Computed values

Formula & Space group & Theory & Maximum local magnetic moment [μB] & Magnetization [T] & Unsigned degree of spin polarisation at E$_F$ [%] & E(lowest non-FM order) − E(FM) [meV per magnetic atom] \\
\hline
Bi$_3$MnOSr$_5$ & P4/nmm, tetragonal & DFT-r2SCAN & 4.12 & 0.00 & 0.0 & -10 \\